DFT results

HSE06 hybrid DFT run on O_3≡Si• defect near the SiO2/Si(001) interface (model 2), 2.6 Å into the amorphous SiO2 from interface 1, total charge 0, reaction: among the atoms of Si• + HCl, a step that breaks H-Cl and Si-H and forms Si-H and Si-Cl (remark: one path at one site in one model; the dangling bond's spin starts on another atom; not checked against measurements) finished: energy of the initial state with respect to the neutral dangling bond plus free HCl = -0.35 eV, energy of the final state with respect to the neutral dangling bond plus free HCl = 0.08 eV, ΔE(∞), reactants and products each at infinite separation = 0.06 eV